Computed values

| crystal | symmetry | case | functional | remark | result |
|---|---|---|---|---|---|
| YPd5Sn | P4/mmm | - | PET-OMAD-S (machine-learned potential) | - | formation energy -0.7 eV/atom |
| Hf2Pt2InSb (hafnium platinum indium antimonide) | #122 | - | DFT-r2SCAN | - | lattice constant a 6.334 Å; lattice constant c 12.71 Å; density 12.81 g/cm³; mean distance to the nearest neighbour 2.734 Å; mean distance from In to its 10 nearest neighbours 2.997 Å |
| (110) intermetallic Fe4Pt5 surface | #139 | 22.7 Å slab | DFT-PBEsol | - | work function 5.0 eV |
| Se5TaTe3W3 | #156 | neutral selenium vacancy (V_Se) (site 2 of 5), simulation box of 48 atoms | rVV10 | doubtful: the cells may differ in a second way, such as a distortion that only some of them made, so their differences needn't come from the stated change | density of states within about 0.4 eV of the Fermi level 0.341 states/eV per atom |
| YCoF5 (yttrium cobalt fluoride) | #15 | sulfur dopant on a fluorine site (S_F) (2-fold site), 1-in-20 replacement | DFT-PBEsol | - | net spin moment of the cell 13 μB; largest spin moment on one atom 2.633 μB |
| Mo3ReS4Se4 | P3m1 | - | optB88-vdW | - | density of states within about 0.4 eV of the Fermi level 0.345 states/eV per atom |
| hexagonal O3W | #191 | manganese dopant on a tungsten site (Mn_W), 16.7% Mn-doped | SCAN+rVV10 | doubtful: the moment doesn't fit the electron count, so bands are partly filled on this k-mesh | net spin moment of the cell 4.778 μB; largest spin moment on one atom 2.452 μB |
| CoS (cobalt sulfide) | #164 | - | DFT-PBEsol | - | density of states within about 0.4 eV of the Fermi level 0.791 states/eV per atom |
| Ga5Al2N7 (gallium aluminum nitride) | #44 | arsenic dopant on a nitrogen site (As_N) (site 4 of 4), 2.86% As-doped | GW (G0W0@r2SCAN) | - | calculated widest gap near the Fermi level 2.948 eV; calculated gap between filled and empty levels 2.948 eV |
| intermetallic WGa4 | #229 | - | DFT-r2SCAN | - | lattice constant a 5.845 Å |
| KAl2NbO6 (potassium aluminum niobium oxide) | #15 | - | DFT-PBEsol | - | lowest optical phonon at the zone centre (negative if imaginary) 23.26 cm⁻¹ |
| RbKS (rubidium potassium sulfide) | #62 | - | DFT-r2SCAN | - | calculated smallest direct gap 2.860 eV |
| (110) intermetallic Fe5Pt4Ni surface | #47 | 6.5 Å slab | DFT-PBEsol | - | surface energy 2.1 J/m2 |
| Nb8Ge (niobium germanide) | #69 | (110)-oriented surface, 8.3 Å slab | DFT-HSE06 | - | work function 3.8 eV |
| InSbSnS | R3m | (11-20) surface, 7.1 Å film | DFT-PBEsol | - | surface energy 0.3 J/m2 |
| Y2Pd4InGe3 (yttrium palladium indium germanide) | #21 | lanthanum dopant on an yttrium site (La_Y), 1-in-6 replacement | DFT-PBEsol | - | substitution energy -0.1 eV |
| (010) AsCdPSi surface | #9 | 4.1 Å slab | PBEsol+D3 | - | electron affinity 4.4 eV |
| CaRh6As4 (calcium rhodium arsenide) | #187 | neutral arsenic vacancy (V_As) (6-fold site), simulation box of 33 atoms | DFT-r2SCAN | - | density of states within about 0.4 eV of the Fermi level 0.457 states/eV per atom |
| beta-Al2TiO5 | Cmcm | Ni substituting for Al, 1 in 12 | PBE0 | - | calculated widest gap near the Fermi level 2.761 eV; calculated gap between filled and empty levels 2.761 eV; net spin moment of the cell 1 μB; largest spin moment on one atom 0.908 μB |
| YSc4N5 (yttrium scandium nitride) | #87 | (100)-oriented surface, 14.4 Å slab | DFT-r2SCAN | - | calculated smallest direct gap 1.010 eV |
| intermetallic Ta3RhPt2 | #123 | - | PET-MAD-S 1.6 (machine-learned potential) | - | bulk modulus 231 GPa |
| AsHf2P | #194 | neutral arsenic on the phosphorus site (As_P), vs. pure elements, 32 atoms/cell | DFT-r2SCAN | - | formation energy 0.8 eV |
| gahnite (Al2O4Zn) | - | ruthenium dopant on an aluminum site (Ru_Al), 1-in-8 replacement | DFT-PBEsol | - | calculated gap between filled and empty levels 0.000 eV |
| Nb5Se4 (niobium selenide) | #87 | - | BLYP | doubtful: it includes the strain energy of another functional's geometry | formation energy -0.5 eV/atom |
| Ag6O6Te | #148 | neutral copper interstitial (Cu_i), simulation box of 26 atoms | optB88-vdW | - | calculated gap between filled and empty levels 0.000 eV |
| ZrTaNb9 | Cm | - | WC | doubtful: it includes the strain energy of another functional's geometry | energy of mixing from Ta2Nb9 and Zr2Nb9 in the C2/m structure 6.023 meV/atom |
| Ti3Sb (titanium antimonide) | #139 | - | DFT-HSE06 | - | density of states within about 0.4 eV of the Fermi level 0.638 states/eV per atom; spin polarisation near the Fermi level 16.59 %; largest spin moment on one atom 1.015 μB |
| SrPb2F6 (strontium lead fluoride) | #71 | - | r2SCAN+rVV10+SOC | - | mean electron effective mass 0.91 m_e |
| Ag2O4SiZn | #7 | vanadium dopant on a silicon site, 1-in-4 replacement | DFT (LDA) | - | calculated widest gap near the Fermi level 0.547 eV; calculated gap between filled and empty levels 0.000 eV |
| NaMg2AlSe4 (sodium magnesium aluminum selenide) | #121 | - | r2SCAN+rVV10 | - | mean electron effective mass 0.22 m_e |
| intermetallic IrPd3Al4 | #146 | neutral aluminum vacancy (V_Al) (next to 6 Al, 1 Ir and 6 Pd), vs. pure elements, 32 atoms/cell | DFT-HSE06 | doubtful: it includes the strain energy of another functional's geometry | formation energy 2.9 eV |
| CsHg2GaTe4 | I222 | (001) surface, 18.9 Å film | HSEsol | - | calculated band gap 2.1 eV |